Relaxed structures from a DFT study of these cases:
- Mo(CO)6 adsorbed on θ-TaN(0001), with a full layer of NH in the places of the next N
- the reaction Mo(CO)6 → Mo(CO)5* + CO on θ-TaN(0001), with a full layer of NH in the places of the next N

They can include metastable forms and reference structures, such as a clean host or a free molecule. Learned potentials proposed many of the starting structures, and made any amorphous part.

A slab (C6H12MoN48O6Ta48), relaxed in r2SCAN+rVV10 with the first 36 atoms held:
121
Lattice="10.1499 0 0 -5.0749 8.79 0 0 0 32.5" pbc="T T F"
Ta 0 0 6
Ta 5.075 0 6
Ta 2.537 1.465 6
Ta 7.612 1.465 6
Ta 0 2.93 6
Ta 5.075 2.93 6
Ta -2.537 4.395 6
Ta 2.537 4.395 6
Ta 0 5.86 6
Ta 5.075 5.86 6
Ta -2.537 7.325 6
Ta 2.537 7.325 6
N 3.383 0 7.44
N 8.458 0 7.44
N 0.846 1.465 7.44
N 5.921 1.465 7.44
N -1.692 2.93 7.44
N 3.383 2.93 7.44
N 0.846 4.395 7.44
N 5.921 4.395 7.44
N -1.692 5.86 7.44
N 3.383 5.86 7.44
N -4.229 7.325 7.44
N 0.846 7.325 7.44
Ta 0 0 8.88
Ta 5.075 0 8.88
Ta 2.537 1.465 8.88
Ta 7.612 1.465 8.88
Ta 0 2.93 8.88
Ta 5.075 2.93 8.88
Ta -2.537 4.395 8.88
Ta 2.537 4.395 8.88
Ta 0 5.86 8.88
Ta 5.075 5.86 8.88
Ta -2.537 7.325 8.88
Ta 2.537 7.325 8.88
N 3.383 0 10.313
N 8.458 0 10.313
N 0.846 1.465 10.313
N 5.92 1.465 10.314
N -1.692 2.93 10.314
N 3.383 2.93 10.313
N 0.846 4.395 10.313
N 5.921 4.395 10.314
N -1.692 5.86 10.314
N 3.383 5.86 10.313
N -4.229 7.325 10.313
N 0.846 7.325 10.313
Ta 0 0 11.769
Ta 5.075 0 11.77
Ta 2.538 1.465 11.769
Ta 7.612 1.466 11.77
Ta 0 2.93 11.769
Ta 5.075 2.931 11.771
Ta -2.538 4.395 11.771
Ta 2.538 4.395 11.77
Ta 0 5.86 11.769
Ta 5.075 5.86 11.771
Ta -2.538 7.325 11.77
Ta 2.538 7.325 11.769
N 3.383 0 13.173
N 8.458 0.001 13.173
N 0.846 1.465 13.173
N 5.92 1.465 13.175
N -1.692 2.931 13.174
N 3.383 2.93 13.174
N 0.847 4.395 13.173
N 5.921 4.395 13.176
N -1.692 5.86 13.175
N 3.383 5.861 13.174
N -4.229 7.325 13.174
N 0.846 7.325 13.173
Ta -0.001 0.001 14.635
Ta 5.074 0 14.636
Ta 2.537 1.464 14.635
Ta 7.612 1.467 14.637
Ta 0.001 2.931 14.635
Ta 5.075 2.931 14.642
Ta -2.538 4.395 14.642
Ta 2.539 4.395 14.637
Ta 0.001 5.86 14.635
Ta 5.075 5.86 14.641
Ta -2.538 7.324 14.637
Ta 2.537 7.326 14.635
N 3.383 0.001 15.869
N 8.458 -0.001 15.869
N 0.846 1.465 15.868
N 5.921 1.462 15.868
N -1.689 2.928 15.868
N 3.379 2.929 15.867
N 0.845 4.395 15.869
N 5.92 4.396 15.879
N -1.689 5.863 15.868
N 3.38 5.861 15.867
N -4.229 7.329 15.868
N 0.846 7.325 15.868
H 3.39 0.013 16.881
H 5.916 1.439 16.878
H 0.845 1.465 16.88
H -1.667 2.92 16.878
H 3.36 2.914 16.878
H 0.831 4.394 16.881
H 5.92 4.397 16.894
H -1.666 5.87 16.878
H 3.36 5.876 16.877
H 0.845 7.324 16.88
H -4.234 7.351 16.878
H 3.39 8.776 16.881
O 4.551 2.054 18.833
O -1.534 4.406 18.837
O 4.543 6.767 18.83
C 5.042 2.92 19.395
C -2.531 4.408 19.396
C 5.038 5.903 19.392
Mo 5.897 4.414 20.521
C 6.727 2.973 21.724
C 4.226 4.422 21.713
C 6.734 5.864 21.708
O 7.187 2.175 22.398
O 3.301 4.426 22.382
O -2.95 6.669 22.37

A slab (C6H12MoN48O6Ta48), relaxed in r2SCAN+rVV10 with the first 36 atoms held:
121
Lattice="10.1499 0 0 -5.0749 8.79 0 0 0 32.5" pbc="T T F"
Ta 0 0 6
Ta 5.075 0 6
Ta 2.537 1.465 6
Ta 7.612 1.465 6
Ta 0 2.93 6
Ta 5.075 2.93 6
Ta -2.537 4.395 6
Ta 2.537 4.395 6
Ta 0 5.86 6
Ta 5.075 5.86 6
Ta -2.537 7.325 6
Ta 2.537 7.325 6
N 3.383 0 7.44
N 8.458 0 7.44
N 0.846 1.465 7.44
N 5.921 1.465 7.44
N -1.692 2.93 7.44
N 3.383 2.93 7.44
N 0.846 4.395 7.44
N 5.921 4.395 7.44
N -1.692 5.86 7.44
N 3.383 5.86 7.44
N -4.229 7.325 7.44
N 0.846 7.325 7.44
Ta 0 0 8.88
Ta 5.075 0 8.88
Ta 2.537 1.465 8.88
Ta 7.612 1.465 8.88
Ta 0 2.93 8.88
Ta 5.075 2.93 8.88
Ta -2.537 4.395 8.88
Ta 2.537 4.395 8.88
Ta 0 5.86 8.88
Ta 5.075 5.86 8.88
Ta -2.537 7.325 8.88
Ta 2.537 7.325 8.88
N 3.383 0 10.313
N 8.458 0 10.313
N 0.846 1.465 10.313
N 5.921 1.465 10.313
N -1.692 2.93 10.313
N 3.383 2.93 10.313
N 0.846 4.395 10.313
N 5.921 4.395 10.313
N -1.692 5.86 10.313
N 3.383 5.86 10.313
N -4.229 7.325 10.313
N 0.846 7.325 10.313
Ta 0 0 11.77
Ta 5.075 0 11.77
Ta 2.538 1.465 11.77
Ta 7.612 1.465 11.77
Ta 0 2.93 11.77
Ta 5.075 2.93 11.77
Ta -2.537 4.395 11.77
Ta 2.538 4.395 11.77
Ta 0 5.86 11.77
Ta 5.075 5.86 11.77
Ta -2.537 7.325 11.77
Ta 2.537 7.325 11.77
N 3.384 0 13.174
N 8.458 0 13.174
N 0.846 1.465 13.174
N 5.92 1.466 13.175
N -1.692 2.929 13.175
N 3.383 2.93 13.174
N 0.846 4.395 13.174
N 5.922 4.396 13.175
N -1.691 5.86 13.174
N 3.383 5.86 13.174
N -4.229 7.325 13.174
N 0.846 7.325 13.174
Ta 0.001 0.001 14.637
Ta 5.076 0 14.638
Ta 2.538 1.464 14.637
Ta 7.612 1.464 14.638
Ta 0 2.931 14.638
Ta 5.075 2.932 14.638
Ta -2.536 4.395 14.638
Ta 2.539 4.395 14.636
Ta -0.001 5.859 14.636
Ta 5.074 5.86 14.638
Ta -2.538 7.325 14.637
Ta 2.537 7.326 14.636
N 3.383 0 15.871
N 0.846 1.465 15.871
N 5.919 1.467 15.87
N 3.381 2.929 15.867
N 8.458 2.927 15.87
N 0.847 4.396 15.869
N 5.923 4.396 15.87
N -1.692 5.862 15.867
N 3.382 5.861 15.869
N -4.229 7.325 15.87
N 0.846 7.324 15.869
N 3.386 8.789 15.866
H 0.848 1.465 16.883
H 5.901 1.468 16.881
H 3.366 2.943 16.877
H 8.465 2.912 16.88
H 0.844 4.404 16.881
H 5.929 4.411 16.881
H -1.672 5.867 16.878
H 3.376 5.854 16.881
H 0.855 7.321 16.881
H 5.919 7.326 16.882
H -1.692 8.787 16.883
H 3.381 8.766 16.876
O 7.088 0.184 18.84
O 4.275 3.981 18.866
O -1.194 4.54 18.86
C 6.976 1.177 19.394
C 5.194 3.579 19.412
C -1.99 3.929 19.408
Mo 6.781 2.885 20.525
C 5.437 1.891 21.716
C 8.312 2.205 21.71
C 6.606 4.535 21.732
O 4.688 1.343 22.38
O -0.991 1.824 22.373
O 6.515 5.449 22.411

A slab (C6H12MoN48O6Ta48), relaxed in r2SCAN+rVV10 with the first 36 atoms held:
121
Lattice="10.1499 0 0 -5.0749 8.79 0 0 0 32.5" pbc="T T F"
Ta 0 0 6
Ta 5.075 0 6
Ta 2.537 1.465 6
Ta 7.612 1.465 6
Ta 0 2.93 6
Ta 5.075 2.93 6
Ta -2.537 4.395 6
Ta 2.537 4.395 6
Ta 0 5.86 6
Ta 5.075 5.86 6
Ta -2.537 7.325 6
Ta 2.537 7.325 6
N 3.383 0 7.44
N 8.458 0 7.44
N 0.846 1.465 7.44
N 5.921 1.465 7.44
N -1.692 2.93 7.44
N 3.383 2.93 7.44
N 0.846 4.395 7.44
N 5.921 4.395 7.44
N -1.692 5.86 7.44
N 3.383 5.86 7.44
N -4.229 7.325 7.44
N 0.846 7.325 7.44
Ta 0 0 8.88
Ta 5.075 0 8.88
Ta 2.537 1.465 8.88
Ta 7.612 1.465 8.88
Ta 0 2.93 8.88
Ta 5.075 2.93 8.88
Ta -2.537 4.395 8.88
Ta 2.537 4.395 8.88
Ta 0 5.86 8.88
Ta 5.075 5.86 8.88
Ta -2.537 7.325 8.88
Ta 2.537 7.325 8.88
N 3.383 0 10.313
N 8.458 0 10.313
N 0.845 1.465 10.313
N 5.921 1.465 10.313
N -1.692 2.93 10.313
N 3.383 2.93 10.313
N 0.846 4.395 10.313
N 5.921 4.395 10.313
N -1.692 5.86 10.313
N 3.383 5.86 10.313
N -4.229 7.325 10.314
N 0.846 7.325 10.313
Ta 0 0 11.771
Ta 5.075 0 11.77
Ta 2.537 1.464 11.77
Ta 7.613 1.465 11.77
Ta 0 2.93 11.77
Ta 5.075 2.93 11.769
Ta -2.538 4.396 11.77
Ta 2.538 4.395 11.77
Ta 0 5.86 11.77
Ta 5.075 5.86 11.771
Ta -2.538 7.325 11.771
Ta 2.538 7.325 11.77
N 3.384 -0.001 13.174
N 8.458 0.001 13.174
N 0.845 1.465 13.174
N 5.921 1.465 13.173
N -1.693 2.932 13.173
N 3.382 2.929 13.173
N 0.846 4.395 13.173
N 5.92 4.395 13.174
N -1.691 5.861 13.174
N 3.384 5.859 13.174
N -4.229 7.325 13.177
N 0.848 7.325 13.173
Ta 0 0 14.641
Ta 2.536 1.463 14.636
Ta 7.612 1.467 14.636
Ta -0.002 2.931 14.636
Ta 5.073 2.93 14.636
Ta -2.539 4.398 14.636
Ta 2.537 4.393 14.636
Ta 0.002 5.862 14.636
Ta 5.075 5.86 14.641
Ta -2.537 7.325 14.641
Ta 2.541 7.325 14.636
Ta 0.002 8.789 14.636
N 3.387 0.001 15.868
N 8.455 0.003 15.868
N 0.844 1.469 15.868
N 5.921 1.465 15.869
N -1.694 2.933 15.869
N 3.382 2.927 15.869
N 0.846 4.395 15.869
N 5.919 4.391 15.867
N -1.688 5.859 15.868
N 3.38 5.857 15.868
N -4.229 7.325 15.878
N 0.849 7.325 15.869
H 3.402 0.022 16.878
H 8.429 0.006 16.878
H 0.855 1.492 16.878
H 5.92 1.465 16.881
H 3.376 2.915 16.881
H 8.45 2.943 16.881
H 0.845 4.395 16.881
H 5.93 4.366 16.878
H -1.674 5.838 16.878
H 3.355 5.853 16.878
H -4.229 7.324 16.89
H 0.861 7.325 16.881
O 7.25 4.99 18.843
O 3.206 7.321 18.85
O 2.171 0.856 18.851
C 1.68 0.005 19.436
C 6.755 5.838 19.429
C 4.19 7.319 19.431
Mo 5.898 7.314 20.572
C 5.048 5.857 21.746
C -2.575 7.306 21.759
C 5.061 8.768 21.759
O 9.67 0.791 22.41
O 4.571 5.045 22.391
O -1.641 7.301 22.415

A slab (C6H12MoN48O6Ta48), relaxed in r2SCAN+rVV10 with the first 36 atoms held:
121
Lattice="10.1499 0 0 -5.0749 8.79 0 0 0 32.5" pbc="T T F"
Ta 0 0 6
Ta 5.075 0 6
Ta 2.537 1.465 6
Ta 7.612 1.465 6
Ta 0 2.93 6
Ta 5.075 2.93 6
Ta -2.537 4.395 6
Ta 2.537 4.395 6
Ta 0 5.86 6
Ta 5.075 5.86 6
Ta -2.537 7.325 6
Ta 2.537 7.325 6
N 3.383 0 7.44
N 8.458 0 7.44
N 0.846 1.465 7.44
N 5.921 1.465 7.44
N -1.692 2.93 7.44
N 3.383 2.93 7.44
N 0.846 4.395 7.44
N 5.921 4.395 7.44
N -1.692 5.86 7.44
N 3.383 5.86 7.44
N -4.229 7.325 7.44
N 0.846 7.325 7.44
Ta 0 0 8.88
Ta 5.075 0 8.88
Ta 2.537 1.465 8.88
Ta 7.612 1.465 8.88
Ta 0 2.93 8.88
Ta 5.075 2.93 8.88
Ta -2.537 4.395 8.88
Ta 2.537 4.395 8.88
Ta 0 5.86 8.88
Ta 5.075 5.86 8.88
Ta -2.537 7.325 8.88
Ta 2.537 7.325 8.88
N 3.383 0 10.313
N 8.458 0 10.313
N 0.846 1.465 10.313
N 5.921 1.465 10.313
N -1.692 2.93 10.313
N 3.383 2.93 10.313
N 0.846 4.395 10.313
N 5.921 4.395 10.313
N -1.692 5.86 10.313
N 3.383 5.86 10.313
N -4.229 7.325 10.313
N 0.846 7.325 10.313
Ta 0 0 11.77
Ta 5.075 0 11.77
Ta 2.537 1.465 11.77
Ta 7.613 1.465 11.77
Ta 0 2.93 11.77
Ta 5.075 2.93 11.77
Ta -2.537 4.395 11.77
Ta 2.537 4.395 11.77
Ta 0 5.86 11.77
Ta 5.075 5.86 11.77
Ta -2.538 7.326 11.77
Ta 2.537 7.325 11.77
N 3.383 0.001 13.174
N 0.846 1.465 13.174
N 5.921 1.465 13.174
N -1.692 2.93 13.174
N 3.384 2.931 13.174
N 0.845 4.396 13.174
N 5.921 4.396 13.175
N -1.693 5.861 13.174
N 3.383 5.859 13.174
N -4.23 7.326 13.174
N 0.845 7.325 13.174
N 3.383 8.789 13.174
Ta -0.001 0.001 14.638
Ta 5.075 0 14.638
Ta 2.538 1.467 14.636
Ta 7.613 1.464 14.636
Ta 0 2.93 14.638
Ta 5.077 2.93 14.637
Ta -2.536 4.395 14.638
Ta 2.537 4.394 14.638
Ta -0.002 5.861 14.636
Ta 5.075 5.86 14.638
Ta -2.539 7.327 14.636
Ta 2.537 7.323 14.636
N 3.383 0.001 15.87
N 0.848 1.466 15.87
N 5.921 1.464 15.87
N 3.386 2.929 15.867
N 8.458 2.928 15.87
N 0.844 4.397 15.869
N 5.921 4.395 15.87
N -1.693 5.864 15.867
N 3.383 5.86 15.87
N -4.229 7.325 15.87
N 0.845 7.325 15.87
N 3.381 8.787 15.866
H 0.862 1.459 16.88
H 5.918 1.466 16.882
H 3.399 2.942 16.878
H 8.445 2.917 16.88
H 0.843 4.413 16.88
H 5.926 4.401 16.882
H -1.711 5.869 16.877
H 3.386 5.852 16.882
H 0.848 7.325 16.882
H 5.912 7.325 16.882
H -1.693 8.787 16.882
H 3.384 8.768 16.877
O 9.81 0.22 18.862
O 2.476 4.005 18.87
O -2.212 4.563 18.857
C -0.229 1.215 19.412
C 1.556 3.609 19.421
C -1.412 3.963 19.411
Mo -0.034 2.928 20.535
C 1.298 1.929 21.734
C 8.578 2.264 21.722
C 0.155 4.581 21.735
O 2.038 1.377 22.406
O 7.728 1.894 22.387
O 0.258 5.496 22.41

A slab (C6H12MoN48O6Ta48), relaxed in r2SCAN+rVV10 with the first 36 atoms held:
121
Lattice="10.1499 0 0 -5.0749 8.79 0 0 0 32.5" pbc="T T F"
Ta 0 0 6
Ta 5.075 0 6
Ta 2.537 1.465 6
Ta 7.612 1.465 6
Ta 0 2.93 6
Ta 5.075 2.93 6
Ta -2.537 4.395 6
Ta 2.537 4.395 6
Ta 0 5.86 6
Ta 5.075 5.86 6
Ta -2.537 7.325 6
Ta 2.537 7.325 6
N 3.383 0 7.44
N 8.458 0 7.44
N 0.846 1.465 7.44
N 5.921 1.465 7.44
N -1.692 2.93 7.44
N 3.383 2.93 7.44
N 0.846 4.395 7.44
N 5.921 4.395 7.44
N -1.692 5.86 7.44
N 3.383 5.86 7.44
N -4.229 7.325 7.44
N 0.846 7.325 7.44
Ta 0 0 8.88
Ta 5.075 0 8.88
Ta 2.537 1.465 8.88
Ta 7.612 1.465 8.88
Ta 0 2.93 8.88
Ta 5.075 2.93 8.88
Ta -2.537 4.395 8.88
Ta 2.537 4.395 8.88
Ta 0 5.86 8.88
Ta 5.075 5.86 8.88
Ta -2.537 7.325 8.88
Ta 2.537 7.325 8.88
N 3.383 0 10.313
N 8.458 0 10.313
N 0.846 1.465 10.313
N 5.921 1.465 10.313
N -1.692 2.93 10.313
N 3.383 2.93 10.313
N 0.846 4.395 10.314
N 5.921 4.395 10.313
N -1.691 5.86 10.313
N 3.383 5.86 10.313
N -4.229 7.325 10.313
N 0.846 7.325 10.313
Ta 0 0 11.77
Ta 5.075 0 11.77
Ta 2.537 1.465 11.77
Ta 7.612 1.465 11.77
Ta 0 2.93 11.77
Ta 5.075 2.93 11.77
Ta -2.537 4.395 11.77
Ta 2.538 4.395 11.77
Ta 0 5.86 11.77
Ta 5.075 5.86 11.77
Ta -2.537 7.325 11.77
Ta 2.537 7.325 11.77
N 3.382 0.001 13.174
N 8.458 -0.001 13.174
N 0.845 1.466 13.174
N 5.92 1.465 13.174
N -1.692 2.929 13.174
N 3.383 2.931 13.174
N 0.846 4.395 13.174
N 5.921 4.395 13.174
N -1.692 5.86 13.174
N 3.384 5.861 13.174
N -4.228 7.326 13.174
N 0.846 7.325 13.174
Ta 0 0 14.638
Ta 5.073 0 14.637
Ta 2.536 1.467 14.636
Ta 7.612 1.463 14.636
Ta -0.001 2.931 14.638
Ta 5.075 2.93 14.638
Ta -2.537 4.394 14.636
Ta 2.539 4.397 14.636
Ta 0 5.86 14.639
Ta 5.077 5.86 14.636
Ta -2.536 7.325 14.638
Ta 2.537 7.324 14.638
N 3.382 0.003 15.866
N 8.458 0 15.87
N 0.846 1.465 15.87
N 5.92 1.465 15.87
N 3.383 2.931 15.87
N 8.456 2.928 15.866
N 0.848 4.396 15.87
N 5.922 4.394 15.87
N -1.692 5.858 15.87
N 3.387 5.859 15.866
N -4.229 7.325 15.87
N 0.844 7.326 15.87
H 3.364 0.008 16.877
H 0.837 1.465 16.882
H 5.923 1.465 16.882
H 3.382 2.926 16.882
H 8.459 2.909 16.877
H 0.862 4.387 16.881
H 5.918 4.397 16.882
H -1.708 5.85 16.88
H 3.401 5.871 16.877
H -4.224 7.331 16.882
H 0.844 7.342 16.881
H 3.386 8.782 16.882
O -0.33 3.155 18.863
O 2.521 6.903 18.864
O -2.141 7.498 18.867
C -0.206 4.142 19.425
C 1.606 6.512 19.426
C -1.347 6.896 19.427
Mo 0.018 5.848 20.553
C 1.338 4.82 21.742
C -1.528 5.218 21.747
C 0.249 7.5 21.749
O 2.065 4.248 22.411
O -2.385 4.871 22.416
O 0.381 8.415 22.418

A slab (C6H12MoN48O6Ta48), relaxed in r2SCAN+rVV10 with the first 36 atoms held:
121
Lattice="10.1499 0 0 -5.0749 8.79 0 0 0 32.5" pbc="T T F"
Ta 0 0 6
Ta 5.075 0 6
Ta 2.537 1.465 6
Ta 7.612 1.465 6
Ta 0 2.93 6
Ta 5.075 2.93 6
Ta -2.537 4.395 6
Ta 2.537 4.395 6
Ta 0 5.86 6
Ta 5.075 5.86 6
Ta -2.537 7.325 6
Ta 2.537 7.325 6
N 3.383 0 7.44
N 8.458 0 7.44
N 0.846 1.465 7.44
N 5.921 1.465 7.44
N -1.692 2.93 7.44
N 3.383 2.93 7.44
N 0.846 4.395 7.44
N 5.921 4.395 7.44
N -1.692 5.86 7.44
N 3.383 5.86 7.44
N -4.229 7.325 7.44
N 0.846 7.325 7.44
Ta 0 0 8.88
Ta 5.075 0 8.88
Ta 2.537 1.465 8.88
Ta 7.612 1.465 8.88
Ta 0 2.93 8.88
Ta 5.075 2.93 8.88
Ta -2.537 4.395 8.88
Ta 2.537 4.395 8.88
Ta 0 5.86 8.88
Ta 5.075 5.86 8.88
Ta -2.537 7.325 8.88
Ta 2.537 7.325 8.88
N 3.383 0 10.314
N 8.458 0 10.313
N 0.846 1.465 10.313
N 5.921 1.465 10.313
N -1.692 2.93 10.313
N 3.383 2.93 10.313
N 0.846 4.395 10.313
N 5.921 4.395 10.313
N -1.692 5.86 10.314
N 3.383 5.86 10.313
N -4.229 7.325 10.313
N 0.846 7.325 10.313
Ta 0.001 0 11.77
Ta 5.075 0 11.771
Ta 2.538 1.465 11.771
Ta 7.613 1.465 11.77
Ta 0 2.93 11.77
Ta 5.075 2.929 11.77
Ta -2.538 4.395 11.77
Ta 2.537 4.395 11.77
Ta 0 5.861 11.77
Ta 5.075 5.86 11.769
Ta -2.537 7.325 11.771
Ta 2.538 7.325 11.77
N 3.383 0 13.177
N 8.46 0 13.173
N 0.846 1.466 13.174
N 5.922 1.464 13.174
N -1.692 2.93 13.173
N 3.382 2.93 13.174
N 0.845 4.397 13.173
N 5.92 4.394 13.173
N -1.693 5.86 13.174
N 3.383 5.86 13.173
N -4.229 7.324 13.174
N 0.847 7.326 13.174
Ta 0.004 0 14.636
Ta 5.075 0 14.641
Ta 2.538 1.465 14.641
Ta 7.614 1.464 14.636
Ta 0 2.932 14.636
Ta 5.073 2.927 14.636
Ta 2.535 4.396 14.636
Ta 7.61 4.394 14.636
Ta -0.002 5.863 14.636
Ta 5.075 5.858 14.636
Ta -2.537 7.325 14.641
Ta 2.54 7.326 14.636
N 3.383 0 15.878
N 8.462 0 15.869
N 0.843 1.468 15.868
N 5.925 1.466 15.867
N -1.692 2.93 15.869
N 3.382 2.934 15.868
N 0.844 4.398 15.869
N 5.919 4.392 15.869
N -1.693 5.856 15.868
N 3.383 5.86 15.869
N 0.85 7.324 15.868
N 5.918 7.322 15.868
H 8.473 -0.001 16.881
H 0.817 1.47 16.878
H 5.941 1.487 16.878
H -1.692 2.929 16.881
H 3.393 2.957 16.878
H 0.838 4.408 16.881
H 5.913 4.381 16.881
H -1.684 5.83 16.878
H 3.383 5.859 16.881
H 0.867 7.302 16.878
H 5.891 7.318 16.878
H -1.692 8.789 16.89
O 4.74 2.307 18.849
O -0.321 6.432 18.844
O -4.37 8.775 18.854
C 4.251 1.453 19.431
C -0.817 7.282 19.425
C -3.387 8.767 19.437
Mo -1.672 8.759 20.57
C 0.012 8.757 21.746
C 2.579 1.42 21.768
C -2.503 7.302 21.757
O 2.127 2.229 22.434
O -2.963 6.49 22.414
O 0.951 8.759 22.394

A slab (C5H12MoN48O5Ta48), relaxed in r2SCAN+rVV10 with the first 36 atoms held:
119
Lattice="10.1499 0 0 -5.0749 8.79 0 0 0 32.5" pbc="T T F"
Ta 0 0 6
Ta 5.075 0 6
Ta 2.537 1.465 6
Ta 7.612 1.465 6
Ta 0 2.93 6
Ta 5.075 2.93 6
Ta -2.537 4.395 6
Ta 2.537 4.395 6
Ta 0 5.86 6
Ta 5.075 5.86 6
Ta -2.537 7.325 6
Ta 2.537 7.325 6
N 3.383 0 7.44
N 8.458 0 7.44
N 0.846 1.465 7.44
N 5.921 1.465 7.44
N -1.692 2.93 7.44
N 3.383 2.93 7.44
N 0.846 4.395 7.44
N 5.921 4.395 7.44
N -1.692 5.86 7.44
N 3.383 5.86 7.44
N -4.229 7.325 7.44
N 0.846 7.325 7.44
Ta 0 0 8.88
Ta 5.075 0 8.88
Ta 2.537 1.465 8.88
Ta 7.612 1.465 8.88
Ta 0 2.93 8.88
Ta 5.075 2.93 8.88
Ta -2.537 4.395 8.88
Ta 2.537 4.395 8.88
Ta 0 5.86 8.88
Ta 5.075 5.86 8.88
Ta -2.537 7.325 8.88
Ta 2.537 7.325 8.88
N 3.383 0 10.313
N 8.457 0 10.313
N 0.846 1.466 10.313
N 5.921 1.465 10.313
N -1.692 2.931 10.314
N 3.384 2.931 10.313
N 0.846 4.395 10.314
N 5.922 4.395 10.314
N -1.691 5.859 10.314
N 3.384 5.86 10.313
N -4.229 7.325 10.313
N 0.845 7.324 10.313
Ta -0.001 0.001 11.768
Ta 5.074 -0.001 11.769
Ta 2.537 1.466 11.769
Ta 7.612 1.466 11.769
Ta 0 2.931 11.771
Ta 5.076 2.931 11.77
Ta -2.537 4.395 11.773
Ta 2.538 4.395 11.77
Ta 0 5.859 11.771
Ta 5.076 5.86 11.77
Ta -2.537 7.324 11.769
Ta 2.537 7.324 11.769
N 3.382 0.001 13.173
N 8.457 0 13.172
N 0.846 1.465 13.173
N 5.919 1.463 13.174
N -1.691 2.93 13.175
N 3.385 2.93 13.174
N 0.846 4.395 13.174
N 5.923 4.396 13.177
N -1.691 5.86 13.174
N 3.385 5.86 13.173
N -4.23 7.327 13.172
N 0.845 7.325 13.174
Ta 10.144 0.004 14.632
Ta 2.537 1.47 14.634
Ta 7.609 1.465 14.636
Ta 0.002 2.932 14.641
Ta 5.081 2.93 14.638
Ta 2.541 4.395 14.64
Ta 0.001 5.858 14.645
Ta 5.081 5.862 14.636
Ta -2.54 7.323 14.636
Ta 2.536 7.321 14.633
Ta -0.007 8.785 14.635
Ta -2.533 4.397 14.653
N 3.377 0 15.868
N 0.848 1.459 15.861
N 5.917 1.458 15.865
N 3.388 2.928 15.868
N 8.457 2.92 15.87
N 0.855 4.395 15.871
N 5.916 4.397 15.87
N -1.685 5.858 15.89
N 3.387 5.863 15.867
N -4.232 7.332 15.863
N 0.848 7.331 15.863
N 3.379 8.787 15.864
H 3.368 0.026 16.881
H 0.871 1.422 16.871
H 5.904 1.454 16.876
H 8.451 2.849 16.883
H 3.389 2.917 16.88
H 0.864 4.397 16.885
H 5.871 4.414 16.88
H 3.38 5.875 16.879
H -1.735 6.096 16.885
H 0.891 7.379 16.871
H 5.895 7.366 16.874
H 3.383 8.775 16.877
Mo -1.429 4.713 18.846
C -0.178 3.096 18.861
C 7.109 3.454 18.884
C 0.202 5.937 18.935
O 0.524 2.195 18.977
O 6.215 2.742 18.983
C -2.67 6.331 18.98
O 1.122 6.61 19.064
O -3.356 7.24 19.122
C -1.404 4.644 20.782
O -1.386 4.606 21.932

A slab (C5H12MoN48O5Ta48), relaxed in r2SCAN+rVV10 with the first 36 atoms held:
119
Lattice="10.1499 0 0 -5.0749 8.79 0 0 0 32.5" pbc="T T F"
Ta 0 0 6
Ta 5.075 0 6
Ta 2.537 1.465 6
Ta 7.612 1.465 6
Ta 0 2.93 6
Ta 5.075 2.93 6
Ta -2.537 4.395 6
Ta 2.537 4.395 6
Ta 0 5.86 6
Ta 5.075 5.86 6
Ta -2.537 7.325 6
Ta 2.537 7.325 6
N 3.383 0 7.44
N 8.458 0 7.44
N 0.846 1.465 7.44
N 5.921 1.465 7.44
N -1.692 2.93 7.44
N 3.383 2.93 7.44
N 0.846 4.395 7.44
N 5.921 4.395 7.44
N -1.692 5.86 7.44
N 3.383 5.86 7.44
N -4.229 7.325 7.44
N 0.846 7.325 7.44
Ta 0 0 8.88
Ta 5.075 0 8.88
Ta 2.537 1.465 8.88
Ta 7.612 1.465 8.88
Ta 0 2.93 8.88
Ta 5.075 2.93 8.88
Ta -2.537 4.395 8.88
Ta 2.537 4.395 8.88
Ta 0 5.86 8.88
Ta 5.075 5.86 8.88
Ta -2.537 7.325 8.88
Ta 2.537 7.325 8.88
N 3.383 0 10.313
N 8.457 0 10.313
N 0.845 1.466 10.313
N 5.921 1.465 10.313
N -1.692 2.931 10.314
N 3.384 2.931 10.313
N 0.846 4.395 10.314
N 5.922 4.395 10.314
N -1.691 5.859 10.314
N 3.384 5.86 10.313
N -4.229 7.325 10.313
N 0.845 7.324 10.313
Ta -0.001 0 11.768
Ta 5.074 0 11.768
Ta 2.537 1.466 11.769
Ta 7.612 1.466 11.769
Ta 0 2.931 11.771
Ta 5.076 2.931 11.77
Ta -2.537 4.395 11.773
Ta 2.538 4.395 11.77
Ta 0 5.859 11.771
Ta 5.076 5.859 11.77
Ta -2.537 7.324 11.769
Ta 2.537 7.324 11.769
N 3.382 0 13.172
N 8.457 0 13.172
N 0.846 1.465 13.173
N 5.919 1.463 13.173
N -1.691 2.93 13.174
N 3.385 2.93 13.174
N 0.847 4.395 13.174
N 5.923 4.395 13.177
N -1.691 5.86 13.174
N 3.385 5.86 13.174
N -4.23 7.327 13.173
N 0.845 7.325 13.173
Ta 10.144 0.004 14.632
Ta 2.537 1.47 14.634
Ta 7.609 1.466 14.636
Ta 0.002 2.932 14.641
Ta 5.081 2.93 14.639
Ta 2.54 4.395 14.641
Ta 0.002 5.858 14.643
Ta 5.081 5.861 14.637
Ta -2.54 7.323 14.636
Ta 2.536 7.321 14.633
Ta -0.007 8.786 14.633
Ta -2.533 4.396 14.652
N 3.377 0.001 15.867
N 0.848 1.459 15.861
N 5.917 1.457 15.863
N 3.387 2.927 15.868
N 8.459 2.923 15.874
N 0.854 4.395 15.872
N 5.918 4.396 15.873
N -1.688 5.862 15.883
N 3.387 5.863 15.867
N -4.233 7.333 15.863
N 0.848 7.331 15.862
N 3.378 8.788 15.865
H 3.374 0.022 16.879
H 0.876 1.418 16.871
H 5.9 1.441 16.874
H 8.45 2.81 16.885
H 3.386 2.915 16.881
H 0.859 4.391 16.886
H 5.882 4.406 16.884
H 3.382 5.875 16.88
H -1.709 6.04 16.888
H 0.888 7.374 16.871
H 5.897 7.362 16.873
H 3.38 8.772 16.878
C -0.155 2.981 18.894
C 7.11 3.181 18.912
Mo -1.498 4.521 18.858
C 0.05 5.853 18.92
O 0.596 2.121 19.013
O 6.249 2.43 19.022
C -2.836 6.061 18.972
O 0.919 6.594 19.036
O -3.58 6.923 19.116
C -1.474 4.488 20.794
O -1.458 4.47 21.945
